{"compound": "ZnSiN2", "space_group": "P3m1", "method": "PBE0@PBE", "theoretical bandgap [eV]": 2.77}
{"compound": "TaW2N3", "space_group": "R32", "system": "titanium dopant on a tantalum site, +2% biaxial strain in the (0001) plane, 1/4 doping", "method": "DFT (PBEsol)", "mean density of states in a window of roughly ±0.4 eV centred on EF [states/eV per atom]": 0.442}